First-principles data

Pb2ZrTiO6 [R3m], vanadium (V, which isn't a vacancy) on Pb's site, on the 3a site with 9 O neighbours at a mean 2.77 Å | r2SCAN | Bader charge on V for defect charge state q = +3: 2.26 e | Bader charge on V for defect charge state q = +1: 1.86 e | Bader charge on V for defect charge state q = 0: 1.52 e | Bader charge on V for defect charge state q = -2: 1.16 e